Within LDA, La3NbO7 (space group Pnma, orthorhombic) (remark: doubtful: it includes the strain energy of another functional's geometry) is found to have an E_f of -3.70 eV/atom.
Within PBEsol, anti-K2NiF4-type Ca4Bi2O (+1.5% [100] uniaxial strain) is found to have an atomic volume of 26.0 Å3/atom.
RuNi5Cu4 (space group P4/mmm, tetragonal) was studied in PBEsol, where its E_f equals 0.06 eV/atom.
Within DD-RSH-CAM, KBa2BiO5 (space group Immm) (-1% biaxial strain in the (010) plane) is found to have a calculated band-gap energy of 4.60 eV.
Within PET-OMAD-S (machine-learned potential), Pt3Cu4 (space group R3m, rhombohedral) (remark: without LO-TO splitting) is found to have an ω_max(Γ) of 251 1/cm.
MnNiS2O8 (space group P-3m1) was studied in PBEsol (remark: without LO-TO splitting), where its ω_max(Γ) equals 1206 1/cm.
Mg2BO3F (space group R-3c, rhombohedral) was studied in PBEsol, where its C33 equals 83.17 GPa, its C44 equals 5.82 GPa and its polycrystalline Poisson's ratio ν (Hill average) equals 0.387.
Within PET-OMat-S+D3(BJ) (machine-learned potential), C5FeO5 (space group C2/c) (+1% biaxial strain in the (001) plane) is found to have an E_strain of 0.135 meV/atom and an average in-plane stress (tensile positive) of 0.133 GPa.
HfSiC2 (space group Pmm2, orthorhombic) was studied in r2SCAN+rVV10, where its atomic volume equals 12.4 Å3/atom.
Within r²SCAN, H4CrNBr3 (space group P63) is found to have an atomic volume of 17.1 Å3/atom.
Ba2CaRuSe6 (space group I4/m, tetragonal) ((001) in-plane biaxial strain of -1.2%) was studied in SevenNet-0 (machine-learned potential), where its atomic volume equals 27.8 Å3/atom.
SrCaZnP2 (space group Cmc2_1, orthorhombic) (-3% biaxial strain in (001), no Poisson relaxation) was studied in HSE06, where its calculated E_g^dir equals 1.896 eV, its E_strain equals 22.19 meV/atom and its average in-plane stress (tensile positive) equals -5.297 GPa.